Calculated properties

Compound  Space group  Method  Unscreened plasma frequency [eV]  Fermi velocity v_F (rms) [×10⁵ m/s]  Electrical resistivity times electron MFP [×10⁻¹⁶ Ω m²]  Lowest free-carrier plasma energy [eV]  Maximum plasma frequency [eV]  Electrical resistivity times electron mean free path (ρ·λ) for transport along the best axis [×10⁻¹⁶ Ω m²]
Hf2ZrGaN  Cmcm  r2SCAN meta-GGA  4.08  4.72  14.7  2.30  5.71  7.99
Ho2Cr2C3  C2/m  r2SCAN meta-GGA  2.19  2.57  27.2  1.56  3.01  14.7
CoPd4Pt3  C2/m  r2SCAN meta-GGA  5.26  3.99  8.43  3.84  6.32  5.81
ScNi3P2  C2/m  r2SCAN meta-GGA  2.37  2.36  22.0  1.83  2.88  16.6
La2ZrNi9  R-3m  r2SCAN meta-GGA  2.45  2.17  19.0  2.43  2.47  18.7
Ti3Ir2Pt  P4/mmm  r2SCAN meta-GGA  4.58  4.12  10.6  3.74  4.95  8.82
Cu5Zn2Ge  I4/mmm  r2SCAN meta-GGA  7.78  10.8  9.11  7.72  7.81  9.02
TlCrSeO6  P312  r2SCAN meta-GGA  0.31  1.35  889  0.30  0.33  864
Y2Rh3Ga9  Cmcm  r2SCAN meta-GGA  3.32  5.05  24.2  2.55  3.69  20.0
Y2PdPt  P2_1/m  r2SCAN meta-GGA  3.79  4.50  16.2  3.13  4.27  13.0
Y2ZnTe  R-3m  r2SCAN+rVV10  3.37  4.20  20.5  2.74  3.65  17.7
MgIrAl2  Cmcm  r2SCAN meta-GGA  5.49  7.32  12.8  2.71  7.12  7.78